Calculated properties

Sn<sub>5</sub>Te<sub>7</sub> (P-3m1); HISS; electronic DOS in a window of about ±0.4 eV centered on the Fermi energy: 0.423 states/eV per atom
TiWPt<sub>2</sub>Si<sub>4</sub> (P4/mmm); r²SCAN+D3(BJ); electronic DOS in a window of about ±0.4 eV centered on the Fermi energy: 0.441 states/eV per atom
Fe2GaAl (Pm-3m), neutral Al vacancy (site 2 of 2), 32-atom cell; rMS-RPBEl (remark: doubtful); electronic DOS in a window of about ±0.4 eV centered on the Fermi energy: 0.698 states/eV per atom; electron spin polarization in an energy window around E<sub>F</sub>: -35.55 %; net spin magnetic moment per cell: 12.17 Bohr magnetons; largest local magnetic moment (spin contribution): 2.377 Bohr magnetons
LaTiSnO<sub>6</sub> (I-4); PBEsol; electronic DOS in a window of about ±0.4 eV centered on the Fermi energy: 0.687 states/eV per atom